{"formula": "GaN(10-10), with one F on each top Ga and one H on each top N", "case": "band of the N-H stretch of hydrogen-bonded NH bonded to three Ga (6 modes per cell), 1.0 nm² cell", "xc": "r2SCAN+rVV10", "remark": "rough for a hydrogen-bonded group", "anharmonicity-corrected wavenumber (Morse model) [cm^-1]": 3198}